First-principles data

Formula & Symmetry & Case & Functional & Remark & Result \\
\hline
amorphous In-Ga-Zn-O (In:Ga:Zn = 5:1:3) & - & Zn atom (bonded to 4 O; 3.75 Å from the defect) at an O vacancy (charge 0; the missing O was bonded to 2 In and 1 Zn; nearest metals In at 1.4 Å, In at 2.1 Å, Zn at 2.2 Å, In at 3.2 Å and Zn at 3.3 Å) & r²SCAN & not checked against measurements; a learned potential made the glass; with the core hole its sign may differ & initial-state ΔBE(Zn 1s) vs. the Zn mean in the defect-free film -0.29 eV; defect-induced initial-state shift in the Zn 1s binding energy of the same atom 0.04 eV \\
HfZrO4 & Pc & Al on Hf's site next to a vacancy of O, polar orthorhombic phase, Hf and Zr in alternate (001) planes, charge +2, spin 1/2, on the O site with 2 Hf and 2 Zr at a mean 2.19 Å, about C1 symmetry, nucleus: O with 1 Al at 1.96 Å, 1 Hf at 2.05 Å and 1 Zr at 2.19 Å, 2.39 Å from the atom with the most spin & PBEsol on HSE06 geometries & - & isotropic hyperfine interaction with the oxygen-17 nucleus -26.6 MHz; A_dip(¹⁷O) (A∥ = A_iso + 2A_dip) -36.4 MHz; eQV_zz/h at the ¹⁷O nucleus -2.91 MHz; integrated spin magnetization in the atom's Voronoi volume 0.234 electrons \\
dissociative electron capture by gaseous CF3CH2CH3 to give CH3CHCF3⁻ and atomic hydrogen & - & parent molecule: 1,1,1-trifluoropropane & PBE0-D3(BJ)//ωB97X-D3(BJ) & not checked against measurements & 0 K thermochemical threshold energy 3.11 eV \\
D023 Pd3In & - & r2SCAN structure & HSE & - & average Fermi velocity 8.38 ×10⁵ m/s \\
gas-phase reaction ZnCl(OiPr) → Zn(OiPr) + Cl & - & - & a collision-limit estimate on CCSD(T)//PBE0-D3(BJ) & not checked against measurements & log₁₀ of the upper-bound high-pressure-limit rate coefficient in s⁻¹ at 200 °C -31.7; log₁₀ of the upper-bound high-pressure-limit rate coefficient in s⁻¹ at 300 °C -23.2; log₁₀ of the upper-bound high-pressure-limit rate coefficient in s⁻¹ at 400 °C -17.3 \\
clean Si-Co-Si trilayer-terminated CoSi2(111) & - & C atom (in C2F3O; bonded to 3 F and C) of reacted CF3COOH (split into OH (on Co and Si) and C2F3O (on Co and Si)), coverage 0.91 per nm² & PBEsol ΔSCF on r2SCAN+rVV10 geometries & not checked against measurements; other products may be lower & work-function-corrected C 1s BE shift (adsorbate-free surface Φ added) relative to C bonded to 3 F and C in gas-phase CF3COOH -2.62 eV \\
gaseous MoSF4 & - & name: tetrafluorosulfidomolybdenum & B2GP-PLYP-D3(BJ)//ωB97X-D3(BJ) & not checked against measurements & ionisation energy (vertical) 12.16 eV; E(neutral) − E(anion) with both at the neutral equilibrium geometry 2.44 eV; EA_ad 2.99 eV; vertical detachment energy of the anion 3.25 eV \\
amorphous In-Ga-Zn-O (In:Ga:Zn = 1:1:4) & - & O atom (bonded to 1 In, 1 Ga and 2 Zn; 3.96 Å from the defect) at interstitial H (charge -1; as a hydroxyl; nearest metals Zn at 2.4 Å, Zn at 2.4 Å, Ga at 3.1 Å, In at 3.4 Å and Ga at 3.4 Å) & LAK on r2SCAN geometries & such values missed their lab check; a learned potential made the glass; metals trap two of the electrons, and in HSE06 such forms are almost never as stable as charge +1; the sign means little, as η is near 1 & nuclear quadrupole coupling constant C_Q of ¹⁷O -1.65 MHz \\
CH3C(N)NC(CH2)CHO(a) → CH3C(N)NC(CH2)CO(a) + H(a) on the Cu(111) facet & - & - & rev-vdW-DF2 & this method missed its lab check & activation energy from the adsorbed reactant 1.02 eV \\
the reaction H2* + Br* → HBr* + H* on Al-terminated Al3Ti(110) & - & - & harmonic transition-state theory on optB88-vdW//rev-vdW-DF2 & the same calculation in rev-vdW-DF2 missed its lab check on barriers; DFT didn't follow the whole path & 200 °C forward rate constant per site at unit coverages, log10(k/s⁻¹) -4.4; 300 °C forward rate constant per site at unit coverages, log10(k/s⁻¹) -2.0; 400 °C forward rate constant per site at unit coverages, log10(k/s⁻¹) -0.3; log10 of the backward rate constant in site⁻¹ s⁻¹ at 300 °C and unit coverages 11.3 \\
amorphous InGaZnO4 of low density (5.24 g/cm³) & - & O atom (neighbours Ga at 1.83 Å (which has 4 O), Zn at 1.88 Å (3 O), Zn at 1.90 Å (3 O); 3.32 Å from the defect) at an O vacancy holding one H (charge +1; as H on metal; the missing O was bonded to 1 In and 2 Zn; nearest metals Zn at 1.8 Å, In at 2.2 Å, Zn at 2.9 Å, Ga at 3.1 Å and Ga at 3.2 Å) & HSE06 on r2SCAN geometries & such values missed their lab check; a learned potential made the glass & nuclear quadrupole coupling constant C_Q of ¹⁷O 5.72 MHz; asymmetry ηQ of the quadrupole coupling tensor 0.14 \\
gaseous InCl(NC4H8) & - & name: chloro(pyrrolidino)indium & ωB97M-V//ωB97X-D3(BJ) & not checked against measurements & EA_ad 2.46 eV \\